DFT results

Ba2 Fe1 Nb1 O6 (I4/mmm); HSE06; total magnetic moment per atom: 0.5 Bohr magnetons per atom
Hg2STe (P-4m2), -1% biaxial strain in the (001) plane; r2SCAN; lattice constant a: 4.389 Å; cell parameter along the c axis: 6.315 Å; crystal density: 7.656 g/cm³; mean NN distance: 2.657 Å; minimum first-shell coordination distance d_min of S: 2.607 Å; maximum first-shell S–neighbour separation r_max: 2.607 Å